DFT results

Al6FeSi2(10-10) surface (P-62m, #189), 11.5 Å slab
functional: BEEF-vdW
work function φ: 4.08 eV

Al4GaIn2P7 (Cm, #8), point defect Si_{Al} (site 4 of 4), 1 in every 8 substituted
functional: DFT (r2SCAN)
lattice constant a: 17.06 angstrom
unit-cell parameter b: 3.978 angstrom
lattice parameter c: 9.612 angstrom
mean dopant–neighbour distance over the 4 closest atoms: 2.298 angstrom
relative change in volume per atom: -1.006 %

FeLiO3 (P1, #1), neutral point defect V_{Li} (site 2 of 2), 30-atom cell, chemical potentials of the pure elements
functional: DFT (r2SCAN)
remark: not the ground state
E_f: 4.85 eV

PdZr6Se2 (P-62m, #189)
functional: PET-MAD-S 1.6 (machine-learned potential)
ΔHf: -0.80 eV/atom

TiPt6Ga (P4/mmm), neutral He interstitial, 32-atom cell, from the pure elements
functional: vdW-DF3-opt1
remark: doubtful: it includes the strain energy of another functional's geometry
E_f: 3.91 eV

Sc2Hf3N4 (P-3m1)
functional: DFT (PBEsol)
wavenumber of the lowest-lying optical phonon at the Brillouin zone centre (negative if imaginary): 64.84 1/cm

Mn3V2Ta(101) surface (P4/mmm, #123), 8.3 Å slab
functional: DFT (PBEsol)
work function φ: 4.10 eV

Cs2Li2TiO4 (P-1), neutral O vacancy (site 3 of 4), 36-atom cell
functional: DD-r²SCANH
remark: doubtful
calculated largest energy gap near the Fermi level: 3.413 eV

Ba5Ta2Nb2O15 (P3m1)
functional: MACE-MPA-0 (machine-learned potential)
S-wave velocity of the polycrystalline material: 2.819 km/s
Debye temperature ΘD from the average sound velocity: 379.7 K

CdS (cadmium sulfide) (R3m, #160), (11-20) surface, 6.2 Å slab
functional: hybrid DFT (HSE06)
EA: 3.70 eV
lab value: CdS (P63mc): electron affinity 4.5 eV (approximate value)

Mg3CdZn4O8 (C2)
functional: SevenNet-0 (machine-learned potential)
bulk modulus B: 110 GPa

NaBiF6 (R-3), Mg substituting for Na, 1 in 4
functional: DFT (r2SCAN)
remark: doubtful
net μ_spin per cell: 0.481 μ_B
largest atomic spin magnetic moment: 0.030 μ_B

HgCd3Se2Te2 (Pm, #6), point defect Sb_{Se} (next to 3 Cd and 1 Hg), 1 in every 8 substituted
functional: DFT (r2SCAN)
remark: doubtful
net μ_spin per cell: 0.445 μ_B
largest atomic spin magnetic moment: 0.108 μ_B

CrNaCs2F6 (Fm-3m, #225), neutral point defect V_{Cs}, 40-atom cell, chemical potentials of the pure elements
functional: hybrid DFT (HSE06)
remark: doubtful: it includes the strain energy of another functional's geometry
E_f: 5.75 eV

Ti2RuAl3 (P63/mmc)
functional: MACE-MPA-0 (machine-learned potential)
Hill-averaged shear modulus GH: 61.62 GPa
VRH Young's modulus: 161.1 GPa
elastic stiffness coefficient c11: 208.3 GPa
elastic stiffness coefficient c12: 104.4 GPa
elastic stiffness coefficient c13: 104.5 GPa
elastic stiffness coefficient c33: 211.0 GPa

PdFeP (P4/nmm, #129), point defect S_{P}, 1 in every 8 substituted
functional: DFT (PBEsol)
lattice constant a: 3.604 angstrom
lattice parameter c: 5.709 angstrom
mean dopant–neighbour distance over the 5 closest atoms: 2.176 angstrom
relative change in volume per atom: 0.192 %

CoIrSc2 (Fm-3m, #225), neutral point defect Co_{Ir}, 32-site supercell
functional: DFT (PBEsol)
DOS within ~0.4 eV of EF: 0.417 states/eV per atom
electron spin polarization in an energy window around EF: 13.86 %
net μ_spin per cell: 2.219 μ_B
largest atomic spin magnetic moment: 0.456 μ_B

CuPt3Ca3 (Cmcm, #63)
functional: hybrid DFT (HSE06)
DOS within ~0.4 eV of EF: 0.298 states/eV per atom

Ti5Si3N (P6_3/mcm, #193), neutral point defect O_{i}, 36-atom cell, chemical potentials of the pure elements
functional: DFT (PBEsol)
E_f: -1.89 eV

Mn2NbZr (Fm-3m, #225)
functional: DFT (PBEsol)
bulk modulus B: 198 GPa

scheelite-type lithium scandium tetrafluoride(001) surface, 5.0 Å slab
functional: r²SCAN+rVV10
EA: 2.20 eV

TiS (P-6m2), Re substituting for Ti, 1 in 18
functional: rev-vdW-DF2
DOS within ~0.4 eV of EF: 0.416 states/eV per atom

Au3In2Sb (Cmcm), (010) surface, 11.1 Å film
functional: DFT (r2SCAN)
remark: doubtful
DOS within ~0.2 eV of EF: 0.451 states/eV per atom

Ga2SeTe2 (Cc, #9), point defect Cl_{Se}, 1 in every 6 substituted
functional: MACE-MPA-0 (machine-learned potential)
substitution energy E_sub: -0.88 eV

PtNbSi(001) surface (Pnma, #62), 7.4 Å slab
functional: DFT (PBEsol)
work function φ: 4.50 eV

Zn8Ir4Ca (I4/mmm, #139), neutral point defect Ca_{Ir}, 26-atom cell, chemical potentials of the pure elements
functional: DFT (r2SCAN)
E_f: 1.96 eV

Al5PdCo4 (P4/mmm, #123)
functional: MACE-MPA-0 (machine-learned potential)
ΔHf: -0.65 eV/atom

Sn2Pt9Co (P4/mmm, #123)
functional: PBEsol+DMFT
remark: not the ground state
max. long-lived d moment (PM state): 1.840 μ_B
largest instantaneous d-shell magnetic moment: 1.965 μ_B

NbTiHf2Si8 (Pm, #6), point defect Ta_{Hf} (site 1 of 2), 1 in every 4 substituted
functional: MACE-MPA-0 (machine-learned potential)
substitution energy E_sub: 0.56 eV

TlKSe2 (I4/mcm, #140)
functional: DFT (LDA)
ΔHf: -0.74 eV/atom

AlZn2Ba2(010) surface (C2/m, #12), 4.9 Å slab
functional: r²SCAN+SOC
remark: doubtful: it includes the strain energy of another functional's geometry
surface formation energy: 0.45 J/m^2

RuLi2Na2O4 (C2/m, #12), point defect Mg_{Li}, 1 in every 6 substituted
functional: hybrid DFT (HSE06)
remark: not the ground state; doubtful
calculated largest energy gap near the Fermi level: 0.699 eV